Simulation summary

crystal & space group & case & theory & result & expt. \\
\hline
Cu6SnTeS8 & F-43m & - & MACE-MPA-0 (machine-learned potential) & lowest zone-center optical phonon frequency (negative if imaginary) 25.90 cm^-1 & - \\
D022 VPt₃ & - & ferromagnetic (110) planes stacked antiferromagnetically & DFT-r2SCAN & mean density of states in a window of roughly ±0.4 eV centred on E_F 0.828 states/eV per atom; largest atomic spin magnetic moment 1.301 Bohr magnetons & VPt3 (phase not stated): ordered moment = 1 μB (for V, 1.7 K, atomically ordered) \\